compound	symmetry	method	result
CdHg3Se4	P-43m	LDA	energy relative to the composition-weighted average of HgSe and CdSe in their F-43m forms 3.145 meV per atom
Ag3OI	Pm-3m	PBEsol+D3(BJ)	formation energy from the elements -0.09 eV/atom